First-principles data

Within transition-state theory on HSE06-D3(BJ)//r2SCAN+rVV10, the reaction Ru(dmpd)* + H2 → RuH* + Hdmpd on amorphous WO3 with 4.1 OH per nm² (a model of tungsten's native oxide), carrying the product of O-H* + Ru(dmpd)2 → O-Ru(dmpd)* + Hdmpd (1.46 nm² cell, gas at 10 Pa) (remark: not checked against measurements; a structure isn't fully relaxed; one patch of a glass that a learned potential made; the precursor's own reaction is doubtful; the product can fall back, so it assumes a further step that takes 1 s) is found to have a log10 of the site-normalised net rate (s⁻¹) at 150 °C, parallel reactions not considered of -7.6, a log10 of the site-normalised net rate (s⁻¹) at 250 °C, parallel reactions not considered of -8.2, a log10 of the site-normalised net rate (s⁻¹) at 350 °C, parallel reactions not considered of -8.7 and a log10 of the site-normalised net rate (s⁻¹) at 450 °C, parallel reactions not considered of -9.0.
Within transition-state theory on rev-vdW-DF2//r2SCAN+rVV10, the reaction Ru(tmm)(CO)3 → Ru(tmm)(CO)2* + CO* (Ru(tmm)(CO)3 = tricarbonyl(trimethylenemethane)ruthenium) at a full inhibitor layer of diethyl disulfide (bound by Et2S2 → 2 C2H5S*; 2.8 per nm²) on pristine (100) surface of TiN (cell footprint 1.78 nm², gas pressure set to 10 Pa) (remark: not checked against measurements; its electronic state is in doubt; the product can fall back, so it assumes a further step that takes 1 s; with estimated vibrations) is found to have a log10 of the site-normalised net rate (s⁻¹) at 150 °C, parallel reactions not considered of -27.5, a log10 of the site-normalised net rate (s⁻¹) at 250 °C, parallel reactions not considered of -22.8 and a log10 of the site-normalised net rate (s⁻¹) at 350 °C, parallel reactions not considered of -20.8.
The reaction HfCl4 → HfCl4* (between the inhibitors) at a full inhibitor layer of 3-hexyne (bound by hexyne + H* → C6H11*; 2.8 per nm²) on Cu2O(100) with 5.6 bridging OH/nm² (model of native copper oxide) (cell footprint 1.43 nm², gas pressure set to 10 Pa) was studied in transition-state theory on HSE06-D3(BJ)//r2SCAN+rVV10 (remark: not checked against measurements; a lower path may exist; from a constrained structure, not a true saddle; the top may be a constrained point on the way into the layer; with estimated vibrations), where its log10 of the site-normalised net rate (s⁻¹) at 150 °C, parallel reactions not considered equals -2.7, its log10 of the site-normalised net rate (s⁻¹) at 250 °C, parallel reactions not considered equals -0.2 and its log10 of the site-normalised net rate (s⁻¹) at 350 °C, parallel reactions not considered equals -0.1.
The reaction O-H* + HfCpCl3 → O-HfCl3* + CpH (HfCpCl3 = trichloro(cyclopentadienyl)hafnium) at a full inhibitor layer of acetylacetone (enol) (bound by Hacac + OH* → C5H7O2* + H2O; 3.3 per nm²), less one molecule per cell, on a-HfO2 with a surface OH coverage of 6.7 per nm² (cell footprint 1.19 nm², gas pressure set to 10 Pa) was studied in transition-state theory on optB88-vdW//r2SCAN+rVV10 (remark: not checked against measurements; one patch of a glass that a learned potential made; with estimated vibrations), where its log10 of the site-normalised net rate (s⁻¹) at 150 °C, parallel reactions not considered equals -9.8, its log10 of the site-normalised net rate (s⁻¹) at 250 °C, parallel reactions not considered equals -8.3 and its log10 of the site-normalised net rate (s⁻¹) at 350 °C, parallel reactions not considered equals -7.3.
Within transition-state theory on rev-vdW-DF2//r2SCAN+rVV10, the reaction Ru(EtCp)2 → C14H17Ru* + H* (by C-H scission; Ru(EtCp)2 = bis(ethylcyclopentadienyl)ruthenium) at a full inhibitor layer of butyltrihydroxysilane (bound by Si(nBu)(OH)3 → SiC4H11O3* + ½ H2; 5.4 per nm²) on bare Cu(111) (1.48 nm² cell, gas at 10 Pa) (remark: not checked against measurements; a surface atom is drawn up, over an unknown barrier; from a constrained structure, not a true saddle; the final products' energy is unknown; the reference layer relaxed to a lower form; with estimated vibrations) is found to have a log10 of the site-normalised net rate (s⁻¹) at 150 °C, parallel reactions not considered of -40.3, a log10 of the site-normalised net rate (s⁻¹) at 250 °C, parallel reactions not considered of -32.7 and a log10 of the site-normalised net rate (s⁻¹) at 350 °C, parallel reactions not considered of -27.5.
Within transition-state theory on r2SCAN+rVV10, the reaction O-H* + MoCl5 → O-MoCl4* + HCl at a full inhibitor layer of benzoic acid (bound by PhCOOH + OH* → C7H5O2* + H2O; 4.5 per nm²) on amorphous Al2O3 with 7.2 OH per nm² (1.11 nm² cell, gas at 10 Pa) (remark: not checked against measurements; from a constrained structure, not a true saddle; one patch of a glass that a learned potential made; the final products' energy is unknown; the slab has a lower form; with estimated vibrations) is found to have a log10 of the site-normalised net rate (s⁻¹) at 250 °C, parallel reactions not considered of -42.2, a log10 of the site-normalised net rate (s⁻¹) at 400 °C, parallel reactions not considered of -33.3 and a log10 of the site-normalised net rate (s⁻¹) at 550 °C, parallel reactions not considered of -27.7.
Within transition-state theory on optB88-vdW//r2SCAN+rVV10, the reaction Hf(NEtMe)4 → C12H31HfN4* + H* (by C-H scission; Hf(NEtMe)4 = tetrakis(ethylmethylamido)hafnium) on pristine (100) surface of TiC (cell footprint 1.21 nm², gas pressure set to 10 Pa) (remark: r2SCAN+rVV10 missed its lab check on sticking probabilities; crowded by its periodic images; the product can fall back, so it assumes a further step that takes 1 s) is found to have a log10 of the site-normalised net rate (s⁻¹) at 150 °C, parallel reactions not considered of -2.3, a log10 of the site-normalised net rate (s⁻¹) at 250 °C, parallel reactions not considered of -1.5, a log10 of the site-normalised net rate (s⁻¹) at 350 °C, parallel reactions not considered of -3.1 and a log10 of the site-normalised net rate (s⁻¹) at 450 °C, parallel reactions not considered of -5.3.
The reaction Ge-H* + B2H6 → Ge-B2H5* + H2 on Ge(100)-(2×1) with H-Ge-Ge-H surface dimers (one H per dimer atom) (cell footprint 1.28 nm², gas pressure set to 10 Pa) was studied in transition-state theory on r2SCAN+rVV10 (remark: this method missed its lab check on sticking probabilities; a higher saddle may lie on the way; other bonds change too; the saddle may be that of another motion), where its log10 of the site-normalised net rate (s⁻¹) at 150 °C, parallel reactions not considered equals -11.6, its log10 of the site-normalised net rate (s⁻¹) at 250 °C, parallel reactions not considered equals -9.0, its log10 of the site-normalised net rate (s⁻¹) at 350 °C, parallel reactions not considered equals -7.3 and its log10 of the site-normalised net rate (s⁻¹) at 450 °C, parallel reactions not considered equals -6.0.
The reaction O-H* + Zr(NMe2)4 → O-Zr(NMe2)3* + HNMe2 (Zr(NMe2)4 = tetrakis(dimethylamido)zirconium) at a full inhibitor layer of aniline (bound by aniline + OH* → C6H6N* + H2O; 2.3 per nm²), less one molecule per cell, on hydroxylated monoclinic ZrO2(-111), with 4.5 bridging OH per nm² (1.33 nm² cell, gas at 10 Pa) was studied in transition-state theory on optB88-vdW//r2SCAN+rVV10 (remark: not checked against measurements; other bonds change too; with estimated vibrations), where its log10 of the site-normalised net rate (s⁻¹) at 150 °C, parallel reactions not considered equals 4.2, its log10 of the site-normalised net rate (s⁻¹) at 250 °C, parallel reactions not considered equals 4.1 and its log10 of the site-normalised net rate (s⁻¹) at 350 °C, parallel reactions not considered equals 4.1.
Within transition-state theory on ωB97M-V//r2SCAN+rVV10, the reaction N-[C6H12BO2]* + Hf(NMe2)4 → N-Hf(NMe2)3* + [C6H12BO2]NMe2 (Hf(NMe2)4 = tetrakis(dimethylamido)hafnium) at a full inhibitor layer of pinacolborane (bound by HBpin + H* → BC6H12O2* + H2; 1.7 per nm²) on amorphous Si3N4, surface groups: 4.3 NH2/nm² + 4.3 NH/nm² (cell footprint 1.16 nm², gas pressure set to 10 Pa) (remark: not checked against measurements; its edge-sharing tetrahedra may be unusually reactive; one patch of a glass that a learned potential made; the slab has a lower form; with estimated vibrations) is found to have a log10 of the site-normalised net rate (s⁻¹) at 150 °C, parallel reactions not considered of -19.3, a log10 of the site-normalised net rate (s⁻¹) at 250 °C, parallel reactions not considered of -17.2 and a log10 of the site-normalised net rate (s⁻¹) at 350 °C, parallel reactions not considered of -15.8.
The reaction MoCl5 → MoCl4* + Cl* at a full inhibitor layer of butylsilane (bound by SiH3(nBu) → SiC4H11* + ½ H2; 4.7 per nm²) on W(110) (clean surface) (cell footprint 1.48 nm², gas pressure set to 10 Pa) was studied in transition-state theory on optB88-vdW//r2SCAN+rVV10 (remark: not checked against measurements; from a constrained structure, not a true saddle; other bonds change too; the adsorbed precursor is ionized, so this holds only at about one per cell; the inhibitors move aside, over an unknown barrier; the top is only an upper limit; the top may be a constrained point on the way into the layer; with estimated vibrations), where its log10 of the site-normalised net rate (s⁻¹) at 250 °C, parallel reactions not considered equals 0.8, its log10 of the site-normalised net rate (s⁻¹) at 400 °C, parallel reactions not considered equals 0.4 and its log10 of the site-normalised net rate (s⁻¹) at 550 °C, parallel reactions not considered equals -1.3.
Within transition-state theory on rev-vdW-DF2//r2SCAN+rVV10, the reaction Mo(CO)3(cht·H)* + H2 → Mo(CO)2(cht·H)(H2)* + CO on methylated amorphous SiO2 (a model of SiOCH), with 2.8 Si-CH3 and 1.4 OH per nm², carrying the product of O-H* + Mo(cht)(CO)3 → O-Mo(CO)3(cht·H)* (cell footprint 1.45 nm², gas pressure set to 10 Pa) (remark: not checked against measurements; an unconfirmed saddle; one patch of a glass that a learned potential made; the ligand could probably leave far faster unaided; the precursor's own reaction is doubtful; the slab may have a lower form; with estimated vibrations) is found to have a log10 of the site-normalised net rate (s⁻¹) at 150 °C, parallel reactions not considered of -9.8, a log10 of the site-normalised net rate (s⁻¹) at 250 °C, parallel reactions not considered of -7.5, a log10 of the site-normalised net rate (s⁻¹) at 350 °C, parallel reactions not considered of -6.0 and a log10 of the site-normalised net rate (s⁻¹) at 450 °C, parallel reactions not considered of -4.8.
Within transition-state theory on HSE06-D3(BJ)//r2SCAN+rVV10, the reaction O-H* + MoO2Cl2 → O-MoO2Cl* + HCl at a full inhibitor layer of 3-hexyne (bound by hexyne + H* → C6H11*; 2.8 per nm²), less one molecule per cell, on wurtzite CoO(0001) with 5.7 bridging OH per nm² (a model of cobalt's native oxide) (1.40 nm² cell, gas at 10 Pa) (remark: not checked against measurements; other bonds change too; with estimated vibrations) is found to have a log10 of the site-normalised net rate (s⁻¹) at 250 °C, parallel reactions not considered of 4.1, a log10 of the site-normalised net rate (s⁻¹) at 400 °C, parallel reactions not considered of 4.2 and a log10 of the site-normalised net rate (s⁻¹) at 550 °C, parallel reactions not considered of 4.1.
The reaction Ru(EtCp)2 → C14H17Ru* + H* (by C-H scission; Ru(EtCp)2 = bis(ethylcyclopentadienyl)ruthenium) at a full inhibitor layer of aniline (bound by aniline → C6H6N* + ½ H2; 3.3 per nm²) on Ru(10-10) (clean surface) (cell footprint 0.92 nm², gas pressure set to 10 Pa) was studied in transition-state theory on optB88-vdW//r2SCAN+rVV10 (remark: not checked against measurements; assumes that the H is carried off; crowded by its periodic images; its electronic state is in doubt; r2SCAN+rVV10's magnetism here may be an artefact; the inhibitors move aside, over an unknown barrier; with estimated vibrations), where its log10 of the site-normalised net rate (s⁻¹) at 150 °C, parallel reactions not considered equals -8.8, its log10 of the site-normalised net rate (s⁻¹) at 250 °C, parallel reactions not considered equals -7.1 and its log10 of the site-normalised net rate (s⁻¹) at 350 °C, parallel reactions not considered equals -6.1.
Within transition-state theory on r2SCAN+rVV10, the reaction MoO2Cl2 → MoO2Cl* + Cl* on bare NiSi(010) surface, indexed in Pnma with b as the shortest axis (cell footprint 1.13 nm², gas pressure set to 10 Pa) (remark: this method missed its lab check on sticking probabilities; a higher saddle may lie on the way; a structure isn't fully relaxed; includes a rearrangement of the surface; its electronic state is in doubt; the adsorbed molecule has a nearly broken bond; the path was followed in a higher electronic state; the product can fall back, so it assumes a further step that takes 1 s; the saddle may be that of another motion; the slab has a lower form) is found to have a log10 of the site-normalised net rate (s⁻¹) at 150 °C, parallel reactions not considered of -7.4, a log10 of the site-normalised net rate (s⁻¹) at 250 °C, parallel reactions not considered of -3.7, a log10 of the site-normalised net rate (s⁻¹) at 350 °C, parallel reactions not considered of -2.5 and a log10 of the site-normalised net rate (s⁻¹) at 450 °C, parallel reactions not considered of -2.1.
Within transition-state theory on optB88-vdW//r2SCAN+rVV10, the reaction Ru(chd)(CO)2* + H2 → Ru(chd)(CO)2(H2) (which leaves the surface) on amorphous Ta2O5 with 4.7 OH per nm², carrying the product of Ru(chd)(CO)3 → Ru(chd)(CO)2* + CO (1.27 nm² cell, gas at 10 Pa) (remark: not checked against measurements; one patch of a glass that a learned potential made; the precursor's own reaction is doubtful; the saddle may be that of another motion; the slab has a lower form) is found to have a log10 of the site-normalised net rate (s⁻¹) at 150 °C, parallel reactions not considered of -3.1, a log10 of the site-normalised net rate (s⁻¹) at 250 °C, parallel reactions not considered of -1.0, a log10 of the site-normalised net rate (s⁻¹) at 350 °C, parallel reactions not considered of 0.2 and a log10 of the site-normalised net rate (s⁻¹) at 450 °C, parallel reactions not considered of 1.0.